Calculated properties

## TaGeSi in P4/mmm
PBEsol results
calculated band gap: 0.00 eV
measured: TaGeSi (phase not stated): band gap 0 eV (metallic, no gap)

## HfFe2BaO6 in P4/mmm
LDA results
calculated band gap: 0.00 eV